Calculated properties

[DFT (r2SCAN)] Ag1 Al1 Zr2 (P4/mmm, #123): density of states within about 0.4 eV of the Fermi level = 0.743 states/eV per atom
[hybrid DFT (HSE06)] Mo1 Ni4 Pt1 (F-43m, #216), Zn dopant on a Ni site, sublattice concentration 1/16: density of states within about 0.4 eV of the Fermi level = 0.543 states/eV per atom
[DFT (r2SCAN)] La6 Rh1 Te2 (P-62m, #189), Br dopant on a Te site, doped with 16.7% bromine: density of states within about 0.4 eV of the Fermi level = 0.968 states/eV per atom
[DFT (r2SCAN)] C3 O1 Se4 Y8 (R-3m, #166): density of states within about 0.4 eV of the Fermi level = 0.251 states/eV per atom
[SG4] Mg8In (I4/mmm), neutral N interstitial, 27-atom cell: density of states within about 0.4 eV of the Fermi level = 0.411 states/eV per atom
[optB88-vdW] Ca3Pt6PdB2 (C2/m): density of states within about 0.4 eV of the Fermi level = 0.268 states/eV per atom
[DFT-PBEsol] Au3 Nb13 (Amm2, #38): density of states within about 0.4 eV of the Fermi level = 0.848 states/eV per atom
[r2SCAN+rVV10] ordered PtSSe0.5Te0.5 (P2/m, #10): density of states within about 0.4 eV of the Fermi level = 0.192 states/eV per atom
[hybrid DFT (HSE06)] Nb3 Ni2 (I4/mmm, #139), neutral Ni vacancy, supercell of 25 atoms: density of states within about 0.4 eV of the Fermi level = 0.696 states/eV per atom
[DFT-PBEsol] Ag3 Pt2 Y3 (P-62m, #189): density of states within about 0.4 eV of the Fermi level = 0.578 states/eV per atom
[hybrid DFT (HSE06)] L21 MnCo2Si, Ge dopant on a Mn site, sublattice concentration 1/8: density of states within about 0.4 eV of the Fermi level = 0.264 states/eV per atom, spin polarisation near the Fermi level = 21.70 %, net spin moment of the cell = 37.93 μB, largest spin moment on one atom = 3.526 μB
[hybrid DFT (HSE06)] Ir3 Y5 (P63/mcm, #193), Ta dopant on an Y site (14-fold site), sublattice concentration 1/20: density of states within about 0.4 eV of the Fermi level = 0.595 states/eV per atom